{"formula": "3C-carborundum", "sg": "F-43m, cubic", "case": "substitutional chlorine impurity at the carbon site (Cl_C), net charge +1 e", "xc": "HSE06 (partly with r2SCAN force constants) + T-matrix", "remark": "not checked against measurements; the defect's scattering is probably a little low; a weak resonance can come from the cell's size; from a small supercell, whose images affect the defect strongly", "resonant phonon-scattering frequency [THz]": 5.8}
{"formula": "cubic boron monoarsenide", "sg": "F-43m, cubic", "case": "substitutional antimony impurity at the boron site (Sb_B), defect charge +1, spin magnetic moment 1 μB", "xc": "HSE06 (partly with r2SCAN force constants) + T-matrix", "remark": "not checked against measurements; leaves out scattering by the defect's spin or reorientation; from a small supercell, whose images affect the defect strongly", "resonant phonon-scattering frequency [THz]": 1.8}
{"formula": "ZnInGaO4", "sg": "R3m", "case": "interstitial Fe, ordered model, charge +3, 5 unpaired electrons", "xc": "r2SCAN + T-matrix", "remark": "not checked against measurements; the defect's scattering is probably a little low; a weak resonance can come from the cell's size; leaves out scattering by the defect's spin or reorientation; the real, disordered material conducts heat much less well", "resonant phonon-scattering frequency [THz]": 1.9}
{"formula": "α-beryllia", "case": "substitutional phosphorus impurity at the oxygen site (P_O), net charge -1 e", "xc": "PBEsol (partly with r2SCAN force constants) + T-matrix", "remark": "not checked against measurements; the defect's scattering is probably a little low; a weak resonance can come from the cell's size; the change in the bonds probably reaches beyond the atoms calculated", "resonant phonon-scattering frequency [THz]": 6.9}
{"formula": "germanium (Ge)", "case": "sodium interstitial (Na_i), net charge +1 e", "xc": "r2SCAN + T-matrix", "remark": "not checked against measurements", "resonant phonon-scattering frequency [THz]": 4.9}
{"formula": "gallium(III) arsenide (GaAs)", "case": "substitutional iodine impurity at the arsenic site (I_As), net charge +2 e", "xc": "HSE06 (partly with r2SCAN force constants) + T-matrix", "remark": "not checked against measurements; the defect's scattering is probably a little low; a weak resonance can come from the cell's size", "resonant phonon-scattering frequency [THz]": 3.6}
{"formula": "rutile SnO2", "sg": "P42/mnm", "case": "W on Sn's site, charge +2", "xc": "r2SCAN + T-matrix", "remark": "not checked against measurements; the defect's scattering is probably a little low; a weak resonance can come from the cell's size; the change in the bonds probably reaches beyond the atoms calculated", "resonant phonon-scattering frequency [THz]": 2.2}
{"formula": "α-Al2O3", "sg": "R-3c", "case": "Sn on Al's site, charge +1", "xc": "HSE06 (partly with r2SCAN force constants) + T-matrix", "remark": "not checked against measurements; the defect's scattering is probably a little low; a weak resonance can come from the cell's size", "resonant phonon-scattering frequency [THz]": 4.7}
{"formula": "zinc-blende InP", "sg": "F-43m", "case": "As on In's site, charge +2", "xc": "r2SCAN + T-matrix", "remark": "not checked against measurements; the defect's scattering is probably a little low; a weak resonance can come from the cell's size", "resonant phonon-scattering frequency [THz]": 2.9}
{"formula": "elemental silicon (Si)", "case": "tellurium on a lattice site (Te_Si), net charge +2 e", "xc": "r2SCAN + T-matrix", "remark": "not checked against measurements", "resonant phonon-scattering frequency [THz]": 2.6}
{"formula": "β-trisilicon tetranitride", "case": "substitutional vanadium impurity at the silicon site, net charge: -1, number of unpaired electrons: 2", "xc": "PBEsol (partly with r2SCAN force constants) + T-matrix", "remark": "not checked against measurements; the defect's scattering is probably a little low; a weak resonance can come from the cell's size; leaves out scattering by the defect's spin or reorientation; this method makes the pure crystal's conductivity far too high", "resonant phonon-scattering frequency [THz]": 4.2}
{"formula": "zinc-blende GeSi", "case": "substitutional niobium impurity at the germanium site (Nb_Ge), ordered structure, charge state -1, 2 unpaired electrons", "xc": "PBEsol (partly with r2SCAN force constants) + T-matrix", "remark": "not checked against measurements; leaves out scattering by the defect's spin or reorientation; from a small supercell, whose images affect the defect strongly; the real, disordered material conducts heat much less well", "resonant phonon-scattering frequency [THz]": 2.1}